First-principles data

MACE-MPA-0+D3(BJ) (machine-learned potential) gives a neutral Li interstitial in SrCaSiO4 in P21/m (28-atom cell, from the pure elements) an energy of formation of -1.16 eV.
GGA-PBEsol predicts that orthorhombic ordered Cd0.2Hg0.4Zn0.4Se(100) surface in No. 44 (slab thickness = 4.2 Å) has a conduction band minimum below the vacuum level of 3.93 eV.
MACE-MPA-0 (machine-learned potential) predicts that rhombohedral intermetallic Ag3Cu4 in No. 166 has a bulk modulus K of 105 GPa.
WC predicts that Mg4Y5Zn in P4/mmm has an electronic DOS in a window of about ±0.4 eV centered on the Fermi energy of 1.040 states/eV per atom.
MACE-MPA-0 (machine-learned potential) gives orthorhombic ScAsTe in No. 62 a bulk modulus K of 58 GPa.
HSE06@PBE predicts that tetragonal AuCsBr3 perovskite(100) surface (slab thickness = 7.6 Å) has a calculated band-gap energy of 2.22 eV. Experiment gives bulk AuCsBr3 (I4/mmm) a band gap of 1.6 eV.
LDA predicts that the point defect Hg_Li in cubic intermetallic MgLi3 in No. 221 (site fraction 1/24) has an electronic DOS in a window of about ±0.4 eV centered on the Fermi energy of 0.403 states/eV per atom.
PET-MAD-S 1.6 (machine-learned potential) predicts that monoclinic intermetallic Y2Ag2Ga3 in No. 12 has a volume of 20.1 Å^3/atom.